Computed values

Compound, Symmetry, Functional, Remark, Energy of mixing from CeCd3 and YCd3 in the Fm-3m structure [meV/atom]
Ce2YCd9, "Immm, No. 71", SCAN+rVV10, doubtful: it includes the strain energy of another functional's geometry, 1.798